compound; case; functional; remark; ¹¹⁵In NQCC (C_Q) [MHz]; quadrupolar asymmetry
amorphous InGaZnO4; "In atom (with a share of the trapped electrons; neighbours O at 2.19, 2.23, 2.35 and 2.36 Å; nearest metal Zn at 2.69 Å; 3.23 Å from the defect) at interstitial H (charge -1; as a hydroxyl; nearest metals Ga at 2.5 Å, In at 2.6 Å, Zn at 2.8 Å, Zn at 2.9 Å and In at 3.1 Å)"; HSE06 on r2SCAN geometries; "such values missed their lab check, which had only other elements; a learned potential made the glass; it may ionize in a larger cell; metals trap two of the electrons, and in HSE06 such forms are almost never as stable as charge +1; the sign means little, as η is near 1"; -255; 0.96